Crystal & Space group & System & Functional & Remark & Result \\
\hline
SrTl2O2 & R-3m, #166 & 2D sheet, 1 layer thick & rVV10 & - & theoretical VBM–CBM gap 2.21 eV \\
potassium tantalate & Pm-3m, #221 & P_O, 1 out of 24 & HSE06 & - & theoretical energy gap between occupied and unoccupied states 1.115 eV; total spin moment per cell 1 Bohr magnetons; largest local magnetic moment (spin contribution) 0.505 Bohr magnetons \\
In2Ga5P3Sb4 & P1, #1 & Zn_Ga (site 3 of 5), 1 out of 15 & PBEsol & - & theoretical energy gap between occupied and unoccupied states 0.000 eV \\
MoIr & P4/mmm & (110) surface, 9.7 Å film & LDA & - & density of states within about 0.2 eV of the Fermi energy 1.014 states/eV per atom \\
TaVGe & Pnma, #62 & Zr_V, x_Zr = 25% & HSE06 & - & density of states within about 0.4 eV of the Fermi energy 0.269 states/eV per atom \\
CdSnS2 & P63mc, #186 & (11-20) surface plane, slab thickness = 4.0 Å & LDA & doubtful: it includes the strain energy of another functional's geometry & surface energy γ 0.40 J/m² \\
Ca4MgTe5 & Immm, #71 & - & SevenNet-0 (machine-learned potential) & - & elastic Debye temperature θD 228.6 K \\
β-HfMo2O8 & C2/c & - & PBEsol & - & theoretical VBM–CBM gap 2.93 eV \\